Calculated properties

- GaAlSbBi (space group P3m1), biaxial ε_∥ = -1.5%, (0001) plane: GGA-PBE out-of-plane strain normal to (0001) 0.624 %
- MnFeCo3Ni3 (space group R-3m), biaxial ε_∥ = +0.8%, (0001) plane: GGA-PBEsol out-of-plane strain normal to (0001) -0.333 %
- anti-CdI2-type Ti2O (space group P-3m1), biaxial ε_∥ = +1.5%, (0001) plane: GGA-PBEsol out-of-plane strain normal to (0001) -1.050 %
- Co2Cu3 (space group R-3m), biaxial ε_∥ = -0.5%, (0001) plane: GGA-PBE out-of-plane strain normal to (0001) 0.305 %
- In5AlN6 (space group P3m1), biaxial ε_∥ = -0.75%, (0001) plane: GGA-PBE out-of-plane strain normal to (0001) 0.512 %
- SrAl2Si2 (space group P-3m1), biaxial ε_∥ = +1.5%, (0001) plane: GGA-PBE out-of-plane strain normal to (0001) -0.850 %
- ordered Mg0.25Zn0.75Se (space group P3m1), biaxial ε_∥ = +1.5%, (0001) plane: GGA-PBE out-of-plane strain normal to (0001) -0.936 %
- η-Fe5Si3, biaxial ε_∥ = +2%, (0001) plane: GGA-PBE out-of-plane strain normal to (0001) -0.915 %